Calculated properties

A neutral Ga vacancy (site 3 of 3) in InGa$_{5}$P$_{6}$ (space group P2) (24-atom cell, from the pure elements) was studied in LDA, where its defect formation energy equals 4.1 eV.

A neutral Sb vacancy (next to 2 Sn and 2 Zn) in ZnGaSnSb$_{3}$ (space group Imm2) (30-atom cell, from the pure elements) was studied in PBEsol, where its defect formation energy equals 1.1 eV.

Within PET-OMAD-S (machine-learned potential), a neutral Hf vacancy (site 3 of 3) in Hf$_{3}$VC$_{2}$As$_{2}$ (space group P3m1) (32-atom cell, from the pure elements) is found to have a defect formation energy of 4.9 eV.

A neutral Co vacancy in WMoIr3Co3 (space group P-6m2) (24-atom cell, from the pure elements) was studied in optB88-vdW (remark: doubtful: it includes the strain energy of another functional's geometry), where its defect formation energy equals 1.7 eV.

Neutral Zn on the Ge site in ZnSnGe$_{2}$O$_{7}$ (space group C2) (33-atom cell, from the pure elements) was studied in MACE-MPA-0 (machine-learned potential), where its defect formation energy equals 4.0 eV.

A neutral Ti-on-Ga antisite in Ti5InGa2 (space group I4/mcm) (32-atom cell, from the pure elements) was studied in r²SCAN, where its defect formation energy equals 1.4 eV.

Within PBEsol, a neutral C vacancy (next to 3 Si and 1 W) in WTiSi$_{3}$C$_{5}$ (space group P3m1) (40-atom cell, from the pure elements) is found to have a defect formation energy of 1.3 eV.

Within PBEsol, a neutral Si vacancy (site 5 of 13) in ordered Sn$_{0.1875}$Si$_{0.8125}$ (space group Cm) (32-atom cell, Si-rich) (remark: doubtful: it relaxed to a cell whose proportions differ from the given one's by over 8%) is found to have a defect formation energy of 1.5 eV.

A neutral interstitial H atom in Ti$_{5}$CrC$_{2}$N$_{4}$ (space group P1) (24-atom cell, from the pure elements) was studied in HSE06 (remark: doubtful: it includes the strain energy of another functional's geometry), where its defect formation energy equals 1.8 eV.

Within PET-OMat-S (machine-learned potential), a neutral Ir vacancy in CrIr$_{3}$ (space group P6$_{3}$/mmc) (24-atom cell, Ir-rich) is found to have a defect formation energy of 2.5 eV.

A neutral Y vacancy (site 3 of 3) in Y$_{4}$S$_{3}$O$_{4}$ (space group Amm2) (33-atom cell, from the pure elements) was studied in PBEsol, where its defect formation energy equals 11.2 eV.

A neutral Sn vacancy (site 1 of 2) in TiSn$_{2}$Pt$_{2}$Se$_{10}$ (space group P3m1) (45-atom cell, from the pure elements) was studied in MACE-MPA-0 (machine-learned potential) (remark: doubtful: it includes the strain energy of another functional's geometry), where its defect formation energy equals 2.3 eV.

Within r²SCAN+rVV10, neutral Ni on the Ti site (site 2 of 2) in Ti$_{3}$Rh$_{2}$NiGaAl$_{2}$ (space group Amm2) (27-atom cell, from the pure elements) is found to have a defect formation energy of 1.8 eV.

A neutral Bi-on-Ca antisite in CaPd3Bi (space group Imma) (30-atom cell, from the pure elements) was studied in optB88-vdW (remark: doubtful: it includes the strain energy of another functional's geometry), where its defect formation energy equals 1.9 eV.

Within r²SCAN+D3(BJ), a neutral Ge vacancy (next to 1 C) in SnGe2C (space group P-6m2) (32-atom cell, from the pure elements) is found to have a defect formation energy of 2.0 eV.

Within r²SCAN, a neutral Al vacancy in YInAlN$_{3}$ (space group P2$_{1}$) (36-atom cell, from the pure elements) is found to have a defect formation energy of 9.6 eV.

Within N12, neutral In on the Mn site (next to 4 Co and 4 Mn) in Mn$_{2}$CoIn (space group F$\bar{4}$3m) (32-atom cell, from the pure elements) (remark: doubtful: it includes the strain energy of another functional's geometry) is found to have a defect formation energy of 0.6 eV.

Within PBEsol, a neutral Ag vacancy (5-fold site) in La$_{2}$Ag$_{3}$InAl$_{4}$ (space group P$\bar{4}$m2) (30-atom cell, from the pure elements) is found to have a defect formation energy of 0.9 eV.

A neutral Se vacancy (next to 2 Ti and 1 W) in W$_{2}$TiMoSe$_{8}$ (space group Pmm2) (24-atom cell, from the pure elements) was studied in HSE06 (remark: doubtful: it includes the strain energy of another functional's geometry), where its defect formation energy equals 1.9 eV.

A neutral P-on-S antisite in Cs2Al2P2S (space group C2/m) (35-atom cell, from the pure elements) was studied in HSE06, where its defect formation energy equals 2.7 eV.

Within mBEEF, a neutral O vacancy (next to 2 Ta) in K3Ta2PbO9 (space group P-3m1) (30-atom cell, from the pure elements) (remark: doubtful: it includes the strain energy of another functional's geometry) is found to have a defect formation energy of 0.0 eV.

A neutral Fe vacancy in FeCoGa (space group I4mm) (27-atom cell, from the pure elements) was studied in PET-OMat-S (machine-learned potential), where its defect formation energy equals 1.0 eV.

A neutral S vacancy (site 2 of 2) in CsNa2CuS2 (space group I4mm) (30-atom cell, from the pure elements) was studied in PBEsol, where its defect formation energy equals 3.6 eV.

A neutral Hf vacancy (next to 6 Hf, 4 Ni and 5 Si) in Hf$_{3}$PdNiSi$_{3}$ (space group Amm2) (48-atom cell, from the pure elements) was studied in r²SCAN+SOC (remark: doubtful: it includes the strain energy of another functional's geometry), where its defect formation energy equals 3.9 eV.

Within PET-OMat-S (machine-learned potential), neutral Ga on the Se site in ordered In$_{0.8}$Ga$_{0.2}$Te$_{0.6}$Se$_{0.4}$ (space group C2/m) (30-atom cell, from the pure elements) is found to have a defect formation energy of 0.9 eV.

Within LDA, a neutral F vacancy in Hg2NbF6 (space group P-31m) (27-atom cell, from the pure elements) (remark: doubtful: it includes the strain energy of another functional's geometry) is found to have a defect formation energy of 3.6 eV.

Within HSE06, neutral Zr on the Y site in YZrN$_{2}$ (space group P4/mmm) (32-atom cell, from the pure elements) (remark: doubtful: it includes the strain energy of another functional's geometry) is found to have a defect formation energy of -0.2 eV.

Within SCAN+rVV10, a neutral Al vacancy (next to 4 Ag and 8 Al) in Ag$_{3}$Al$_{5}$ (space group P2/m) (32-atom cell, Ag-rich) (remark: doubtful: it includes the strain energy of another functional's geometry) is found to have a defect formation energy of 0.8 eV.

A neutral Co vacancy (next to 10 Co and 2 Mn) in MnCo$_{7}$ (space group Fm$\bar{3}$m) (32-atom cell, Co-rich) was studied in r²SCAN, where its defect formation energy equals 1.8 eV.

Within SG4, a neutral Zn vacancy (site 3 of 3) in ordered CaZn$_{2}$In$_{0.5}$Ga$_{1.5}$ (space group P$\bar{4}$m2) (30-atom cell, from the pure elements) (remark: doubtful: it includes the strain energy of another functional's geometry) is found to have a defect formation energy of 0.8 eV.

Within optPBE-vdW, a neutral O vacancy (site 4 of 4) in Rb$_{4}$CuSi$_{2}$O$_{7}$ (space group P$\bar{1}$) (28-atom cell, from the pure elements) (remark: doubtful: it includes the strain energy of another functional's geometry) is found to have a defect formation energy of 4.9 eV.

Within r²SCAN+rVV10, a neutral interstitial H atom in RuCoCu$_{2}$Al$_{6}$ (space group P3m1) (30-atom cell, from the pure elements) is found to have a defect formation energy of 0.0 eV.